First-principles data

BAs (space group F-43m) doped with 5.7×10²⁰ cm⁻³ Be occupying 1.56% of the B sublattice, periodically doped with neutral impurities, r2SCAN cell parameters from before doping, excluding SOC by HSE06 on r²SCAN geometries (remark: not checked against measurements) -> free-hole-to-acceptor ratio p/N_A 1, calculated forbidden energy gap of the dopant-free host 1.821 eV
Si-doped BAs (F-43m, 3.12% of As sites substituted, 1.1×10²¹ cm⁻³), periodically doped with neutral impurities, r2SCAN cell parameters from before doping, excluding SOC by HSE06 on r²SCAN geometries (remark: not checked against measurements) -> free-hole-to-acceptor ratio p/N_A 1, calculated forbidden energy gap of the dopant-free host 1.820 eV
ZnTe (space group F-43m) doped with 5.6×10²⁰ cm⁻³ Cu occupying 3.12% of the Zn sublattice, periodic dopant array, charge state q = 0, cell fixed to the undoped r2SCAN+rVV10 lattice, no SOC by LAK on r²SCAN geometries (remark: not checked against measurements) -> free-hole-to-acceptor ratio p/N_A 1
AlP (space group F-43m) doped with 3.8×10²⁰ cm⁻³ Be occupying 1.56% of the Al sublattice, periodically doped with neutral impurities, r2SCAN cell parameters from before doping, excluding SOC by LAK on r²SCAN geometries (remark: not checked against measurements) -> free-hole-to-acceptor ratio p/N_A 1